| Formula | Space group | Functional | Density of states within about 0.2 eV of the Fermi level [states/eV per atom] | Mean Fermi velocity [10⁵ m/s] | Shear modulus (Hill average) [GPa] | Young's modulus (Hill average) [GPa] | Elastic constant C11 [GPa] | Elastic constant C12 [GPa] |
|---|---|---|---|---|---|---|---|---|
| cubic NiAlSb | F4̄3m | hybrid DFT (HSE06) | 0.221 | 7.645 | 46.70 | 123.4 | 168.9 | 88.58 |